DFT results

1. CrTeSe in C2/m: r2SCAN+rVV10 net spin moment 0.83 μB/atom
2. monoclinic HfO2 in P21/c, S on O's site next to Ti on Hf's site: PBE0 (4+/2+) charge transition level above the VBM 2.25 eV, (2+/0) charge transition level above the VBM 2.40 eV, (0/−) charge transition level above the VBM 4.19 eV, (−/2−) charge transition level above the VBM 5.62 eV
3. thortveitite (scandium pyrosilicate), Sc self-interstitial: r2SCAN with HSE06 band edges (remark: further charges may be stable) ZPL for capture of a valence-band hole (initial charge state +2) 3.51 eV, Franck–Condon shift for hole capture at charge +2 1.21 eV, average phonon energy for hole capture in charge state +2 66 meV, Huang–Rhys factor (lower bound) for hole capture in the +2 charge state 18.3, ΔEb (classical, nonradiative hole capture, q = +2) 1.09 eV, peak emission energy Eem for hole capture at charge +2 (if radiative) 2.30 eV
4. Ba₂TiS₄(001) surface in Pnma, top layer Ba, then 2 S, from the bulk band edges: HSE conduction band minimum below the vacuum level 2.19 eV
5. Sr₃In₂P₄ in Pnnm, C atom occupying a P lattice site, Wyckoff site 4g, x = 0.24, y = 0.57, z = 0: r2SCAN+rVV10 with HSE06 band edges number of unpaired electrons in the 0 charge state 1, number of unpaired electrons in the -1 charge state 0.00
6. Y₃CuO₆ in P-1, N atom occupying an O lattice site, Wyckoff site 2i, x = 0.15, y = 0.29, z = 0.39: r2SCAN with HSE06 band edges emission FWHM at 300 K for hole capture in charge state -1 0.47 eV
7. Cs2DyCl5 in Pnma, (100) surface, ending in 2 Cl over Cs, Cl, Dy and Cs: r2SCAN+rVV10 (remark: 4f levels left out) position of filled surface states above the valence band edge 0.27 eV, direction-averaged surface stress (tensile positive) 0.0 N/m
8. 2H-molybdenum(IV) selenide, Br atom occupying a Se lattice site: r2SCAN+rVV10 with HSE06 band edges (remark: The perfect crystal gains by a distortion that a defect or a carrier set off in another calculation, so it is probably unstable at 0 K, and these numbers are for the undistorted form) ZPL for capture of a valence-band hole (initial charge state 0) 0.96 eV, Franck–Condon shift for hole capture at charge 0 0.11 eV, average phonon energy for hole capture in charge state 0 26 meV, Huang–Rhys factor (lower bound) for hole capture in the 0 charge state 4.2, ΔEb (classical, nonradiative hole capture, q = 0) 1.64 eV, peak emission energy Eem for hole capture at charge 0 (if radiative) 0.85 eV
9. Mg3Se2S in Cc, N on S's site, in the growth that favours it most: r2SCAN+rVV10 with HSE06 band edges (remark: further charges may be stable) defect formation enthalpy with the Fermi energy at midgap 1.32 eV
10. Bi₂MgO₄ in C2/m, Bi vacancy: r2SCAN with HSE06 band edges (3+/2+) charge transition level above the VBM 0.08 eV, (3+/2+) charge transition level below the CBM 3.15 eV, (2+/+) charge transition level above the VBM 0.62 eV, (2+/+) charge transition level below the CBM 2.61 eV, (+/0) charge transition level above the VBM 0.85 eV, (+/0) charge transition level below the CBM 2.38 eV
11. AgGaTeSe(110) surface in I2₁2₁2₁, top layer AgGaTe₂, then Se, from the bulk band edges: r2SCAN+rVV10 ionization potential 5.38 eV
12. Cu₂GaAlSe₂S₂(110) surface in C2, top layer Cu, then S, Cu, Se and Al, from the bulk band edges: HSE conduction band minimum below the vacuum level 3.66 eV
13. ZrTi₂N(010) surface in Cmmm, top layer Ti, then ZrN: r²SCAN direction-averaged surface stress (tensile positive) 0.6 N/m
14. Mg2AgSn in P4/mmm, (001) surface, ending in half a plane of Sn over Mg: r²SCAN vacuum work function 4.46 eV
15. zinc-blende gallium monoarsenide in F-43m, Ga antisite on the As site adjacent to a Te atom occupying an As lattice site: HSE (remark: shallow levels aren't counted) upper limit of the stable charge-state range 1 e, minimum stable charge -1 e
16. perovskite calcium zirconium sulfide in Pnma, F atom occupying a S lattice site, 4c position, (x, y, z) = (0.46, 0.25, 0.63), growth chemical potentials minimizing the defect's E_form: r2SCAN with HSE06 band edges defect formation enthalpy with the Fermi energy at midgap 0.23 eV
17. BaBi2O4 in C2/m, neutral Bi vacancy, site 4i at 0.43 0 0.74, Bi-rich: r2SCAN+rVV10 ΔEf 5.05 eV
18. CaGe(BO₃)₂ in R-3, O vacancy: DD-RSH-CAM (remark: further charges may be stable) (2+/0) charge transition level above the VBM 5.44 eV, (2+/0) charge transition level below the CBM 3.53 eV, (0/2−) charge transition level above the VBM 7.46 eV, (0/2−) charge transition level below the CBM 1.51 eV
19. YWN₃ in C2/c, Mg atom occupying an Y lattice site, at (0, 0.09, 0.25), Wyckoff 4e, for the growth condition that minimizes the defect's E_f: r2SCAN with HSE06 band edges (remark: further charges may be stable) defect formation enthalpy with the Fermi energy at midgap 2.69 eV
20. CaRh3B2 in P6/mmm, (0001) surface, ending in 3 Rh over CaB2: r²SCAN vacuum work function 4.40 eV
21. YGa in Cmcm, (110) surface, ending in Y over Ga: r²SCAN γ_surf 1.57 J/m²
22. (CoₓNi₁₋ₓ)₂B (x = 0.75) in I4/mcm, random solid solution: r²SCAN enthalpy of formation -0.19 eV/atom
23. polonium(IV) oxide in Fm-3m, N atom occupying an O lattice site, in the growth regime where the defect forms most readily: r2SCAN with HSE06 band edges formation energy (charge +3, Fermi level at VBM) -0.29 eV, formation energy (charge +2, Fermi level at VBM) 0.90 eV, formation energy (charge 0, Fermi level at VBM) 3.87 eV, formation energy (charge -1, Fermi level at VBM) 4.55 eV
24. Ba3Sc4O9 in R-3m, Mg on Sc's site, site 6c at 0 0 0.28: r2SCAN with HSE06 band edges (0/−) charge transition level above the VBM 0.77 eV, (0/−) charge transition level below the CBM 4.18 eV
25. Cu₃GaAl₂Se₆ in C2, F atom occupying a Se lattice site, 4c position, (x, y, z) = (0.25, 0.38, 0.0), growth chemical potentials minimizing the defect's E_form: r2SCAN with HSE06 band edges (remark: further charges may be stable) formation energy (charge +1, Fermi level at VBM) 1.35 eV, formation energy (charge 0, Fermi level at VBM) 2.49 eV, formation energy (charge -1, Fermi level at VBM) 3.57 eV
26. Ba2As in I4/mmm, (001) surface, ending in half a plane of Ba over As: r2SCAN+rVV10 vacuum work function 2.61 eV
27. MoC0.233P0.767 in P-6m2, random alloy: r²SCAN average nearest-neighbor distance d(Mo–C) 2.31 Å, average nearest-neighbor distance d(Mo–P) 2.43 Å
28. hexagonal yttrium indate(10-10) surface in P6₃cm, top layer O, then YInO, O and YInO₃, from the bulk band edges: r²SCAN conduction band minimum below the vacuum level 2.96 eV
29. anatase titanium(IV) oxide in I4₁/amd, Al atom occupying a Ti lattice site adjacent to a N atom occupying an O lattice site: HSE (remark: Al_Ti–N_O(+6) may not be converged) (6+/4+) charge transition level above the VBM 1.87 eV, (6+/4+) charge transition level below the CBM 1.78 eV
30. C₇H₆CuMo₂N₄O₇(011) surface in P-1, top layer O (out of OH₂), then 2 H (out of OH₂) and N, from the bulk band edges: r2SCAN+rVV10 conduction band minimum below the vacuum level 5.34 eV
31. Ag3FeV2O8 in C2/c, (11-4) surface, ending in O over O and O, from the bulk band edges: r2SCAN+U ionization potential 6.89 eV
32. zinc selenogallate in P-42m, Ga vacancy: r2SCAN with HSE06 band edges (remark: further charges may be stable) number of unpaired electrons in the +1 charge state 0.00, number of unpaired electrons in the 0 charge state 1, number of unpaired electrons in the -1 charge state 0.00, number of unpaired electrons in the -2 charge state 1, number of unpaired electrons in the -3 charge state 0.00